According to rev-vdW-DF2, solid Ga(hfac)(Me)2 (ordered model of a disordered molecular solid, space group I41/a, 8 formula units in the primitive cell, assumed isostructural with the indium analog) (remark: this method missed its lab check on differences between like compounds) has a zero-point energy difference (gas − solid) of -2.8 kJ/mol.
According to rev-vdW-DF2, solid Re(C6H5O)(CO)3 (C6H5O has SMILES [O-]C=C1C=CC=C1) (molecular solid, P21/c, 4 f.u. per primitive cell) (remark: this method missed its lab check on differences between like compounds) has a zero-point energy difference (gas − solid) of -4.2 kJ/mol.